Relaxed structures from a DFT study of a Si vacancy near the interface of HfO2/SiO2 on Si(001)

They can include metastable forms and reference structures, such as a clean host or a free molecule. Learned potentials proposed many of the starting structures, and made any amorphous part.

A periodic cell (H4Hf33O130Si121, charge +1, net moment 1 μB), relaxed in r2SCAN:
288
Lattice="10.8885 0 0 0 10.8885 0 1.0762 -0.3654 37.9438" pbc="T T T"
O 2.814 2.719 0.163
O 8.277 8.111 0.216
Si 3.994 3.842 0.283
Si 9.427 9.258 0.254
Si 1.549 1.722 0.405
Si 1.966 7.032 0.359
Si 4.065 9.38 0.415
Si 7.164 6.96 0.484
Si 7.474 1.786 0.552
Si 9.142 3.569 0.596
Si 0.201 8.126 1.54
Si 2.783 0.042 1.613
Si 8.439 0.007 1.714
Si 5.634 2.761 1.652
Si 2.975 5.447 1.724
Si 5.591 8.181 1.742
Si 0.055 2.749 1.85
Si 8.264 5.37 1.795
Si 4.227 1.363 2.979
Si 9.736 6.78 2.999
Si 1.487 9.514 2.99
Si 1.497 4.146 3.079
Si 4.297 6.786 3.12
Si 6.988 9.56 3.051
Si 9.737 1.284 3.191
Si 6.881 4.087 3.154
Si 5.58 0.01 4.402
Si 2.881 2.732 4.375
Si 8.296 2.69 4.444
Si 8.354 8.147 4.379
Si 2.863 8.166 4.38
Si 5.598 5.45 4.533
Si 0.135 5.468 4.47
Si 0.211 10.819 4.486
Si 1.556 1.364 5.775
Si 6.937 1.355 5.797
Si 4.206 4.069 5.804
Si 9.627 4.077 5.82
Si 1.518 6.826 5.779
Si 7.003 6.811 5.82
Si 4.234 9.503 5.77
Si 9.689 9.485 5.791
Si 2.894 -0.004 7.14
Si 8.32 -0.02 7.121
Si 11.043 2.71 7.124
Si 2.869 5.462 7.14
Si 5.589 2.729 7.159
Si 11.039 8.136 7.16
Si 5.615 8.152 7.165
Si 8.26 5.422 7.256
Si 4.284 1.34 8.496
Si 9.665 1.358 8.479
Si 1.515 4.099 8.47
Si 4.228 6.781 8.543
Si 9.697 6.779 8.541
Si 1.505 9.532 8.478
Si 6.996 9.513 8.508
Si 6.797 4.083 8.665
Si 2.877 2.703 9.746
Si 11 -0.041 9.832
Si 2.907 8.22 9.834
Si 5.666 0.001 9.859
Si 8.315 2.724 9.864
Si 11.085 5.437 9.88
Si 8.318 8.127 9.889
Si 5.354 5.425 10.155
Si 1.553 1.342 11.05
Si 9.688 4.077 11.199
Si 1.619 6.805 11.179
Si 4.35 9.517 11.2
Si 7.03 1.327 11.252
Si 6.936 6.78 11.266
Si 9.686 9.485 11.255
Si 3.241 5.505 12.333
Si 2.983 0.078 12.397
Si 11.114 2.665 12.407
Si 8.361 5.453 12.587
Si 11.141 8.151 12.59
Si 8.347 -0.053 12.723
Si 5.716 8.213 12.656
Si 5.875 2.554 12.854
Si 1.74 4.051 13.521
Si 1.701 9.59 13.744
Si 9.848 1.305 13.885
Si 9.784 6.788 13.939
Si 4.304 1.252 13.969
Si 4.3 6.882 13.992
Si 7.091 4.109 14.078
Si 7.04 9.477 14.192
Si 2.669 2.542 15.036
Si 11.117 5.174 14.972
Si 0.605 0.184 15.16
Si 8.878 2.948 15.195
Si 3.288 8.72 15.222
Si 5.881 5.759 15.323
Si 5.118 10.337 15.294
O 1.573 1.441 15.545
Si 8.292 7.827 15.476
O 10.073 4.021 15.574
O 7.103 6.749 15.757
H 1.021 5.765 16.072
O 3.043 3.38 16.37
O 8.311 2.202 16.524
O 11.261 10.272 16.568
H 5.355 -0.093 16.693
O 5.118 5.439 16.718
O 2.499 8.615 16.68
O 8.946 8.112 16.951
Si 1.324 9.366 17.55
O 6.544 3.587 17.784
Si 2.622 3.389 17.941
O 10.095 5.936 17.935
Si 7.918 2.751 18.006
O 1.115 4.008 18.092
Si 5.362 4.648 18.107
Si 9.821 7.514 18.201
O 11.247 8.274 18.238
O 2.697 1.888 18.505
O 9.271 3.519 18.494
O 3.886 4.176 18.612
Si 10.551 4.538 18.653
O 2.032 10.261 18.688
O 7.458 1.563 18.971
O 5.995 5.557 19.279
Si 2.11 0.775 19.512
O 9.028 7.732 19.619
O 0.603 1.283 19.866
O 6.687 10.109 19.966
Si 7.554 0.581 20.249
O 10.748 4.817 20.216
O 9.154 0.297 20.4
Si 6.412 5.205 20.811
O 2.979 0.623 20.855
Si 10.419 1.059 21.034
O 7.855 4.546 21.078
Si 9.218 8.011 21.217
Hf 6.016 8.837 21.307
O 5.302 4.178 21.433
O 6.404 6.687 21.489
O 7.106 1.235 21.644
O 3.274 5.782 21.65
O 10.391 8.979 21.554
Hf 9.742 4.493 21.83
O 10.063 2.449 21.867
O 4.166 8.256 21.855
O 7.879 8.6 22.035
O 9.341 6.608 22.077
O 1.569 7.722 22.132
O 2.868 3.168 22.158
Si 3.905 4.391 22.189
O 11.059 0.304 22.319
Si 3.034 7.212 22.355
O 5.409 10.307 22.569
Hf 3.169 1.064 22.783
O 11.311 4.841 23.14
Hf 0.71 9.255 23.107
Hf 7.596 6.667 23.326
O 2.6 9.983 23.267
Hf 6.596 0.877 23.535
O 4.919 1.984 23.578
O 1.605 1.838 23.721
O 3.852 4.629 23.844
O 6.486 5.04 23.811
Hf 10.451 1.563 23.943
O 8.877 4.888 23.936
O 8.426 2.012 23.991
O 3.363 7.237 24.03
O 5.894 7.647 24.024
Hf 4.45 9.224 24.121
Hf 1.861 3.853 24.172
O 11.476 7.851 24.643
Hf 10.44 6.057 24.73
O 10.647 10.628 24.72
O 8.74 7.475 24.782
O 6.23 10.174 24.886
O 3.725 0.361 25.046
Hf 7.517 3.633 25.006
Hf 5.052 5.953 24.977
O 11.01 3.093 25.248
O 6.597 1.697 25.539
O 1.389 5.503 25.463
Hf 4.554 2.223 25.719
O 2.728 3.032 25.893
O 5.598 4.037 25.917
Hf 2.166 7.34 26.002
O 3.724 8.797 26.019
O 6.705 6.297 26.317
O 3.768 6.047 26.499
O 8.613 9.788 26.514
O 9.796 6.014 26.602
Hf 6.83 -0.226 26.754
O 1.462 0.797 26.841
Hf 8.305 7.606 26.78
Hf 10.53 10.445 26.777
O 8.001 3.778 26.901
O 1.285 9.139 26.859
Hf 3.026 10.496 26.897
O 9.928 1.475 27.027
Hf 0.939 2.735 27.15
O 4.697 0.909 27.345
O 6.503 8.837 27.555
Hf 6.511 4.934 27.883
O 9.976 7.958 28.018
O 1.947 6.922 28.061
O 7.267 1.15 28.188
O 10.391 3.932 28.2
O 2.241 3.805 28.313
Hf 8.877 2.513 28.373
O 4.906 3.682 28.437
Hf 3.379 5.487 28.483
O 8.025 6.188 28.541
Hf 9.956 5.872 28.746
O 5.223 6.405 28.841
O 2.774 9.738 28.858
O 10.622 10.351 28.862
Hf 0.835 8.529 28.969
Hf 5.595 1.896 29.198
O 0.918 1.884 29.343
O 7.293 3.484 29.399
Hf 5.759 8.346 29.382
O 5.404 10.502 29.656
O 3.724 1.525 29.892
O 11.068 6.954 30.111
Hf 2.349 2.985 30.194
O 9.271 1.895 30.27
O 2.901 5.13 30.372
O 7.37 8.212 30.366
Hf 3.601 10.38 30.514
Hf 10.892 0.505 30.576
O 9.527 4.679 30.741
O 4.4 8.488 30.889
O 0.916 9.378 30.879
O 5.843 2.516 31.238
Hf 7.919 3.258 31.387
O 1.935 0.876 31.599
O 1.047 3.708 31.649
Si 7.699 8.416 31.934
Si 10.568 4.521 31.957
O 3.493 3.398 32.065
O 7.061 4.937 32.077
Hf 11.152 7.884 32.128
O 9.161 7.857 32.2
O 9.872 0.101 32.27
O 2.383 7.231 32.255
O 7.449 9.965 32.304
Hf 2.505 5.202 32.446
Si 4.819 2.613 32.509
O 7.803 1.723 32.63
O 11.224 5.833 32.621
O 3.198 9.853 32.698
O 6.491 7.602 32.757
Si 8.399 0.258 32.911
O 4.244 1.134 32.891
O 4.709 5.958 32.938
Si 2.732 0.49 32.987
Hf 4.043 7.969 32.951
O 9.752 3.607 33.066
Si 6.358 5.95 33.086
O 5.417 3.327 33.852
O 11.176 8.724 33.933
O 1.903 0.787 34.308
O 2.418 5.204 34.414
O 8.248 0.073 34.538
O 7.16 5.841 34.508
Si 9.961 3.447 34.722
O 3.4 7.623 34.818
O 11.484 2.891 35.08
O 3.462 2.538 35.346
O 8.769 2.518 35.262
O 9.614 4.917 35.29
O 9.234 7.468 35.254
Si 1.928 1.96 35.435
Si 5.088 2.799 35.371
Si 2.423 6.458 35.428
Si 10.733 8.137 35.356
Si 7.791 1.247 35.544
O 6.178 1.576 35.523
Si 8.459 6.061 35.466
O 11.806 6.988 35.74
O 5.404 3.795 36.634
O 10.771 9.215 36.612
O 1.824 1.264 36.903
O 2.844 5.879 36.898
O 7.831 5.989 36.971
O 8.126 0.778 37.051
H 10.715 3.635 37.219
H 5.79 9.589 37.151
O 4.054 7.881 37.899

A periodic cell (H4Hf33O130Si121, charge +2), relaxed in r2SCAN:
288
Lattice="10.8885 0 0 0 10.8885 0 1.0762 -0.3654 37.9438" pbc="T T T"
O 2.845 2.673 0.201
Si 9.455 9.227 0.246
Si 4.019 3.805 0.275
Si 1.995 7 0.34
O 8.305 8.08 0.251
Si 1.568 1.683 0.409
Si 4.093 9.35 0.413
Si 7.503 1.762 0.536
Si 7.189 6.926 0.485
Si 9.17 3.549 0.593
Si 0.234 8.092 1.539
Si 2.806 -0.007 1.631
Si 8.472 -0.013 1.706
Si 5.667 2.733 1.652
Si 3.011 5.419 1.712
Si 5.615 8.15 1.746
Si 8.291 5.339 1.811
Si 0.077 2.724 1.856
Si 4.251 1.336 2.963
Si 9.776 6.751 2.994
Si 1.515 9.449 3.019
Si 7.024 9.534 3.028
Si 1.544 4.118 3.058
Si 4.324 6.755 3.128
Si 9.76 1.252 3.196
Si 6.906 4.057 3.168
Si 5.604 -0.015 4.374
Si 2.91 2.696 4.374
Si 2.885 8.09 4.441
Si 8.388 8.127 4.364
Si 8.33 2.668 4.467
Si 0.205 5.442 4.452
Si 5.614 5.42 4.548
Si 0.237 10.785 4.486
Si 4.283 9.485 5.748
Si 1.583 1.33 5.772
Si 6.95 1.302 5.782
Si 4.219 4.028 5.819
Si 9.729 4.061 5.786
Si 7.043 6.793 5.793
Si 9.727 9.445 5.786
Si 1.564 6.704 5.878
Si 8.331 -0.062 7.1
Si 2.926 -0.024 7.149
Si 11.079 2.66 7.147
Si 5.632 8.131 7.137
Si 5.604 2.707 7.167
Si 8.386 5.424 7.164
Si 11.088 8.112 7.168
Si 2.877 5.258 7.313
Si 9.663 1.319 8.447
Si 4.345 1.265 8.48
Si 6.998 4.06 8.496
Si 4.252 6.771 8.505
Si 9.747 6.772 8.533
Si 1.55 9.507 8.49
Si 7.011 9.493 8.478
Si 1.511 3.801 8.743
Si 11.1 0.054 9.791
Si 8.357 2.711 9.844
Si 5.697 5.486 9.841
Si 5.708 0.004 9.883
Si 11.098 5.407 9.92
Si 2.947 8.188 9.859
Si 8.402 8.199 9.891
Si 1.642 1.714 10.687
Si 9.638 4.128 11.21
Si 1.585 6.834 11.208
Si 4.325 9.575 11.193
Si 9.753 9.595 11.245
Si 7.051 1.36 11.264
Si 7.003 6.884 11.251
Si 4.58 4.358 11.516
Si 2.953 0.309 12.208
Si 11.118 2.724 12.328
Si 8.335 5.517 12.607
Si 11.135 8.229 12.561
Si 5.669 8.25 12.649
Si 8.358 -0.01 12.684
Si 5.726 2.703 12.675
Si 2.955 5.585 12.658
Si 1.676 9.776 13.604
Si 1.519 4.079 13.698
Si 9.825 1.397 13.842
Si 4.237 1.374 13.887
Si 9.746 6.894 13.935
Si 6.989 4.185 14.031
Si 4.244 7.017 14.075
Si 7.011 9.545 14.159
Si 0.544 0.251 15.126
Si 2.613 2.579 15.076
Si 10.941 5.244 15.071
Si 3.256 8.906 15.145
Si 8.743 3.001 15.171
Si 5.09 10.494 15.201
Si 5.819 5.823 15.341
Si 8.238 7.9 15.479
O 1.574 1.429 15.59
O 9.829 4.145 15.626
O 7.059 6.805 15.722
H 0.866 5.84 16.149
O 3.048 3.393 16.397
O 8.194 2.2 16.47
O 11.142 10.284 16.483
H 5.327 0.087 16.59
O 2.43 8.756 16.566
O 5.095 5.468 16.737
O 8.889 8.14 16.953
Si 1.241 9.427 17.485
O 6.462 3.562 17.789
O 10.031 5.949 17.945
Si 7.849 2.737 17.983
Si 2.577 3.426 17.962
O 1.054 4.024 18.045
Si 5.319 4.662 18.127
Si 9.781 7.534 18.196
O 11.216 8.285 18.159
O 9.209 3.514 18.436
O 2.661 1.933 18.535
O 3.826 4.239 18.628
Si 10.485 4.534 18.638
O 1.937 10.324 18.619
O 7.434 1.529 18.937
O 5.988 5.559 19.28
Si 2.054 0.8 19.509
O 9.009 7.765 19.614
O 11.442 1.313 19.867
O 6.658 10.094 19.958
Si 7.521 0.569 20.239
O 10.703 4.779 20.198
O 9.122 0.292 20.401
O 2.927 0.596 20.838
Si 6.4 5.197 20.816
Si 10.381 1.059 21.042
O 7.839 4.529 21.068
Si 9.197 8.016 21.221
Hf 5.995 8.826 21.31
O 5.283 4.171 21.421
O 6.396 6.68 21.49
O 7.066 1.236 21.625
O 3.252 5.769 21.644
O 10.378 8.973 21.551
Hf 9.719 4.486 21.839
O 4.147 8.24 21.843
O 10.03 2.444 21.88
O 7.861 8.603 22.041
O 2.855 3.151 22.142
O 9.315 6.602 22.06
O 1.55 7.71 22.13
Si 3.887 4.378 22.18
O 11.032 0.297 22.316
Si 3.015 7.199 22.351
O 5.381 10.3 22.562
Hf 3.149 1.049 22.769
O 11.299 4.834 23.132
Hf 0.695 9.245 23.107
Hf 7.581 6.663 23.331
O 2.584 9.971 23.261
Hf 6.576 0.867 23.525
O 4.896 1.97 23.573
O 1.591 1.825 23.713
O 3.837 4.614 23.835
O 6.473 5.029 23.803
Hf 10.434 1.549 23.949
O 8.863 4.878 23.929
O 8.407 1.995 23.988
O 3.348 7.225 24.025
O 5.878 7.637 24.021
Hf 4.432 9.214 24.122
Hf 1.847 3.839 24.166
O 11.464 7.837 24.642
Hf 10.43 6.043 24.73
O 10.64 10.612 24.718
O 8.734 7.464 24.782
O 6.219 10.162 24.875
O 3.712 0.341 25.045
Hf 7.5 3.619 25.002
Hf 5.038 5.937 24.97
O 10.997 3.083 25.243
O 6.579 1.684 25.53
O 1.379 5.488 25.459
Hf 4.538 2.207 25.714
O 2.713 3.019 25.887
O 5.584 4.022 25.911
Hf 2.155 7.325 25.998
O 3.714 8.78 26.019
O 6.697 6.278 26.31
O 3.757 6.031 26.495
O 8.604 9.771 26.509
O 9.785 5.995 26.601
Hf 6.821 -0.245 26.744
O 1.453 0.782 26.842
Hf 8.295 7.59 26.779
Hf 10.521 10.428 26.774
O 7.989 3.758 26.896
O 1.275 9.122 26.858
Hf 3.017 10.48 26.897
O 9.92 1.459 27.019
Hf 0.93 2.72 27.143
O 4.685 0.894 27.343
O 6.498 8.817 27.55
Hf 6.5 4.917 27.878
O 9.966 7.938 28.018
O 1.934 6.901 28.059
O 7.258 1.13 28.178
O 10.38 3.912 28.199
O 2.233 3.787 28.311
Hf 8.867 2.493 28.366
O 4.897 3.662 28.435
Hf 3.369 5.471 28.477
O 8.015 6.167 28.541
Hf 9.946 5.853 28.741
O 5.213 6.387 28.836
O 2.765 9.714 28.856
O 10.615 10.332 28.86
Hf 0.827 8.51 28.964
Hf 5.588 1.875 29.188
O 0.913 1.865 29.346
O 7.285 3.463 29.396
Hf 5.76 8.325 29.378
O 5.396 10.475 29.648
O 3.72 1.5 29.896
O 11.058 6.934 30.113
Hf 2.348 2.964 30.188
O 9.26 1.869 30.266
O 2.898 5.111 30.37
O 7.369 8.191 30.368
Hf 3.595 10.355 30.509
Hf 10.887 0.485 30.571
O 9.523 4.649 30.75
O 4.402 8.464 30.89
O 0.915 9.357 30.875
O 5.846 2.483 31.238
Hf 7.916 3.23 31.38
O 1.933 0.851 31.604
O 1.051 3.686 31.649
Si 7.698 8.397 31.934
Si 10.57 4.494 31.96
O 3.498 3.377 32.062
O 7.066 4.908 32.089
Hf 11.15 7.858 32.115
O 9.16 7.841 32.21
O 9.874 0.078 32.27
O 2.384 7.207 32.255
O 7.445 9.947 32.306
Hf 2.506 5.179 32.436
Si 4.82 2.587 32.503
O 7.809 1.706 32.644
O 11.224 5.809 32.622
O 3.2 9.828 32.701
O 6.495 7.579 32.762
Si 8.401 0.236 32.907
O 4.241 1.115 32.905
O 4.714 5.934 32.944
Hf 4.047 7.946 32.941
Si 2.731 0.463 32.987
O 9.77 3.577 33.078
Si 6.363 5.927 33.088
O 5.42 3.298 33.852
O 11.191 8.69 33.934
O 1.91 0.759 34.317
O 2.418 5.172 34.412
O 8.261 0.044 34.539
O 7.167 5.819 34.516
Si 9.974 3.419 34.726
O 3.407 7.598 34.821
O 11.493 2.862 35.108
O 8.785 2.491 35.282
O 9.625 4.886 35.304
O 9.246 7.44 35.273
Si 1.939 1.929 35.44
O 3.473 2.506 35.371
Si 5.098 2.764 35.363
Si 2.433 6.429 35.416
Si 10.749 8.102 35.351
Si 7.803 1.219 35.537
O 6.19 1.547 35.53
Si 8.47 6.031 35.464
O 11.821 6.961 35.761
O 5.417 3.758 36.635
O 10.786 9.186 36.613
O 1.842 1.231 36.917
O 2.864 5.845 36.892
O 7.851 5.959 36.981
O 8.135 0.746 37.052
H 10.756 3.645 37.232
H 5.826 9.569 37.161
O 4.085 7.851 37.898

A periodic cell (H4Hf33O130Si121, charge +2), relaxed in r2SCAN:
288
Lattice="10.8885 0 0 0 10.8885 0 1.0762 -0.3654 37.9438" pbc="T T T"
O 2.818 2.738 0.19
O 8.285 8.12 0.238
Si 9.432 9.269 0.24
Si 4.001 3.857 0.271
Si 1.973 7.038 0.343
Si 1.555 1.734 0.396
Si 4.074 9.392 0.401
Si 7.485 1.798 0.533
Si 7.173 6.963 0.474
Si 9.153 3.582 0.58
Si 0.211 8.139 1.537
Si 2.794 0.054 1.608
Si 5.646 2.773 1.644
Si 8.445 0.02 1.71
Si 2.983 5.461 1.726
Si 5.598 8.191 1.734
Si 0.058 2.759 1.843
Si 8.278 5.378 1.792
Si 4.239 1.374 2.967
Si 9.749 6.79 2.991
Si 1.498 9.527 2.983
Si 6.996 9.566 3.039
Si 6.891 4.096 3.147
Si 1.503 4.155 3.067
Si 4.304 6.806 3.119
Si 9.745 1.295 3.185
Si 5.589 0.021 4.394
Si 2.89 2.74 4.361
Si 8.305 2.698 4.435
Si 2.869 8.19 4.388
Si 8.363 8.157 4.372
Si 0.148 5.48 4.462
Si 5.608 5.462 4.524
Si 0.217 10.828 4.48
Si 1.564 1.379 5.765
Si 6.951 1.359 5.785
Si 4.211 4.079 5.787
Si 9.633 4.092 5.809
Si 1.525 6.84 5.776
Si 7.007 6.826 5.812
Si 4.25 9.525 5.773
Si 9.698 9.494 5.788
Si 8.324 -0.018 7.12
Si 5.61 2.749 7.132
Si 11.031 2.705 7.105
Si 2.884 5.475 7.125
Si 2.886 0.02 7.151
Si 8.272 5.44 7.243
Si 11.044 8.147 7.16
Si 5.62 8.162 7.163
Si 1.509 4.126 8.446
Si 4.354 1.338 8.488
Si 9.668 1.361 8.48
Si 4.234 6.787 8.538
Si 9.706 6.785 8.541
Si 1.515 9.536 8.488
Si 7.01 9.506 8.509
Si 6.821 4.09 8.643
Si 2.774 2.583 9.613
Si 10.992 -0.047 9.83
Si 2.912 8.214 9.837
Si 5.684 -0.019 9.874
Si 8.317 2.726 9.862
Si 11.081 5.438 9.89
Si 8.322 8.118 9.895
Si 5.38 5.42 10.114
Si 1.548 1.322 11.085
Si 9.687 4.07 11.202
Si 1.614 6.809 11.184
Si 4.353 9.505 11.207
Si 7.036 1.325 11.254
Si 6.939 6.764 11.274
Si 9.679 9.485 11.268
Si 2.994 0.062 12.412
Si 11.104 2.665 12.422
Si 3.196 5.514 12.38
Si 8.362 5.442 12.596
Si 11.134 8.149 12.6
Si 8.341 -0.057 12.74
Si 5.714 8.198 12.659
Si 5.885 2.523 12.873
Si 1.72 4.046 13.55
Si 1.696 9.584 13.755
Si 9.846 1.295 13.899
Si 9.779 6.784 13.948
Si 4.3 1.246 13.987
Si 4.297 6.881 14.008
Si 7.077 4.103 14.08
Si 7.033 9.464 14.199
Si 11.098 5.172 14.998
Si 2.664 2.539 15.058
Si 0.601 0.174 15.176
Si 8.865 2.932 15.21
Si 3.279 8.718 15.24
Si 5.87 5.749 15.34
Si 5.117 10.327 15.31
O 1.569 1.432 15.547
Si 8.287 7.818 15.49
O 10.045 4.02 15.575
O 7.101 6.734 15.751
H 1.01 5.759 16.092
O 3.038 3.38 16.381
O 8.287 2.188 16.525
O 11.255 10.258 16.573
H 5.363 -0.097 16.703
O 5.102 5.437 16.727
O 2.491 8.608 16.687
O 8.943 8.105 16.954
Si 1.316 9.357 17.569
O 6.532 3.586 17.769
O 10.084 5.925 17.929
Si 7.901 2.745 18.016
Si 2.611 3.384 17.958
O 1.103 4.003 18.087
Si 5.353 4.644 18.122
Si 9.813 7.501 18.213
O 11.241 8.258 18.238
O 2.689 1.879 18.503
O 9.261 3.51 18.481
O 3.876 4.174 18.621
Si 10.538 4.53 18.66
O 2.027 10.258 18.691
O 7.434 1.559 18.973
O 5.996 5.553 19.281
Si 2.106 0.771 19.525
O 9.016 7.724 19.62
O 0.6 1.279 19.869
O 6.68 10.101 19.964
O 10.738 4.813 20.217
Si 7.546 0.572 20.252
O 9.15 0.299 20.38
Si 6.413 5.204 20.818
O 2.981 0.618 20.858
Si 10.409 1.056 21.034
O 7.854 4.539 21.069
Si 9.214 8.01 21.221
Hf 6.011 8.837 21.317
O 5.3 4.177 21.431
O 6.408 6.687 21.488
O 10.394 8.974 21.537
O 7.108 1.225 21.648
O 3.272 5.778 21.648
Hf 9.735 4.489 21.841
O 4.161 8.252 21.844
O 10.055 2.447 21.863
O 7.879 8.604 22.039
O 9.336 6.606 22.076
O 1.565 7.717 22.128
O 2.87 3.163 22.157
Si 3.904 4.388 22.19
O 11.041 0.298 22.319
Si 3.031 7.208 22.351
O 5.398 10.31 22.571
Hf 3.171 1.061 22.792
O 11.309 4.839 23.138
Hf 0.706 9.25 23.103
Hf 7.594 6.671 23.333
O 2.593 9.979 23.265
Hf 6.594 0.874 23.541
O 4.92 1.987 23.582
O 1.6 1.835 23.716
O 3.85 4.627 23.843
O 6.484 5.042 23.809
Hf 10.447 1.559 23.946
O 8.875 4.887 23.933
O 8.422 2.013 23.991
O 3.361 7.237 24.027
O 5.89 7.65 24.018
Hf 4.443 9.224 24.124
Hf 1.859 3.85 24.171
O 11.474 7.848 24.64
Hf 10.44 6.055 24.731
O 10.645 10.624 24.72
O 8.742 7.476 24.784
O 6.226 10.173 24.888
O 3.72 0.361 25.041
Hf 7.514 3.633 25.005
Hf 5.049 5.953 24.974
O 11.008 3.093 25.246
O 6.596 1.696 25.542
O 1.389 5.501 25.462
Hf 4.554 2.225 25.722
O 2.725 3.03 25.891
O 5.596 4.038 25.915
Hf 2.163 7.339 26
O 3.721 8.796 26.02
O 6.704 6.296 26.313
O 3.767 6.048 26.498
O 8.61 9.787 26.514
O 9.795 6.011 26.602
Hf 6.827 -0.229 26.756
O 1.459 0.797 26.842
Hf 8.303 7.607 26.78
Hf 10.527 10.444 26.776
O 7.999 3.777 26.9
O 1.282 9.138 26.857
Hf 3.022 10.496 26.894
O 9.926 1.475 27.025
Hf 0.936 2.735 27.147
O 4.694 0.907 27.344
O 6.504 8.831 27.555
Hf 6.508 4.935 27.88
O 9.974 7.957 28.017
O 1.941 6.918 28.06
O 7.265 1.147 28.189
O 10.389 3.929 28.201
O 2.24 3.803 28.313
Hf 8.874 2.512 28.37
O 4.904 3.677 28.433
Hf 3.375 5.487 28.479
O 8.023 6.186 28.541
Hf 9.955 5.871 28.742
O 5.22 6.402 28.84
O 2.771 9.733 28.853
O 10.62 10.35 28.862
Hf 0.834 8.529 28.964
Hf 5.593 1.894 29.193
O 0.917 1.882 29.345
O 7.29 3.483 29.398
Hf 5.761 8.341 29.38
O 5.4 10.494 29.651
O 3.724 1.521 29.897
O 11.064 6.956 30.114
Hf 2.349 2.983 30.192
O 9.267 1.893 30.271
O 2.9 5.131 30.372
O 7.372 8.212 30.367
Hf 3.597 10.375 30.507
Hf 10.89 0.505 30.573
O 9.525 4.677 30.744
O 4.4 8.483 30.89
O 0.922 9.379 30.877
O 5.846 2.511 31.238
Hf 7.919 3.256 31.381
O 1.936 0.876 31.603
O 1.05 3.709 31.649
Si 7.699 8.42 31.934
Si 10.57 4.521 31.955
O 3.496 3.399 32.066
O 7.064 4.936 32.081
Hf 11.151 7.883 32.116
O 9.161 7.864 32.21
O 9.874 0.1 32.272
O 2.383 7.232 32.257
O 7.446 9.969 32.305
Hf 2.505 5.203 32.437
Si 4.821 2.614 32.505
O 7.807 1.729 32.641
O 11.224 5.833 32.621
O 3.205 9.855 32.7
O 6.492 7.604 32.759
Si 8.4 0.26 32.907
O 4.246 1.141 32.908
O 4.711 5.958 32.941
Hf 4.047 7.971 32.941
Si 2.736 0.49 32.985
O 9.76 3.606 33.07
Si 6.36 5.952 33.082
O 5.421 3.332 33.85
O 11.189 8.72 33.931
O 1.909 0.79 34.311
O 2.414 5.204 34.414
O 8.252 0.073 34.539
O 7.163 5.845 34.509
Si 9.967 3.449 34.718
O 3.406 7.627 34.822
O 11.488 2.896 35.091
O 8.78 2.521 35.277
O 9.62 4.918 35.297
O 9.241 7.47 35.266
Si 10.743 8.137 35.348
Si 1.934 1.965 35.428
O 3.468 2.543 35.363
Si 5.093 2.803 35.362
Si 2.427 6.462 35.417
Si 7.796 1.251 35.535
O 6.184 1.586 35.533
Si 8.465 6.062 35.457
O 11.816 6.998 35.762
O 5.407 3.804 36.631
O 10.772 9.225 36.607
O 1.83 1.271 36.905
O 2.854 5.879 36.895
O 8.127 0.776 37.049
O 7.84 5.992 36.971
H 5.8 9.599 37.138
H 10.742 3.661 37.216
O 4.061 7.891 37.905
